DFT results

formula	symmetry	system	functional	result
Cd3ZnTe4	Cm	-	DFT-HSE06	mean atomic volume 33.7 Å^3/atom
half-Heusler SnPdZr	-	(111) biaxial strain, ε = +1%	PBEsol on HSE06 bands+SOC	mean mobility of electrons over crystal directions at room temperature 224.9 cm2/V·s; 300 K electron mobility averaged within the strain plane 228.8 cm2/V·s; electron mobility perpendicular to the strained plane at room temperature 217.2 cm2/V·s; hole mobility μ$_h$ at room temperature (averaged over directions) 176.7 cm2/V·s; mean in-plane hole mobility at room temperature (plane of strain) 99.53 cm2/V·s; out-of-plane hole mobility at room temperature (normal to the strain plane) 331.1 cm2/V·s
cubic InAgCa$_2$	Fm-3m	-	DFT (LDA)	mean atomic volume 24.4 Å^3/atom
HfNbN2	P-6m2	1 + 1 superlattice	DFT-r2SCAN	ΔE$_f$ -1.54 eV/atom
trigonal Mo$_3$Ge$_2$Sn	P3m1	-	DFT-HSE06	calculated electronic band gap 0.00 eV
tetragonal Pd$_2$Ta	I4/mmm	-	DFT-r2SCAN	lowest zone-centre optic mode frequency (negative when imaginary) 126.2 1/cm
tetragonal HgCu$_2$Sr$_2$O$_2$Se$_2$	I4/mmm	-	HISS	N(E) within ~0.2 eV of E$_F$ 0.019 states/eV per atom; arithmetic mean of the Voigt and Reuss shear moduli 26.43 GPa; VRH Young's modulus 70.70 GPa; C$_{11}$ 146.4 GPa; C$_{12}$ 85.52 GPa; C$_{13}$ 38.23 GPa
trigonal Ag$_2$SrS$_2$	P-3m1	-	DFT-PBEsol	θ$_D$^el 258.9 K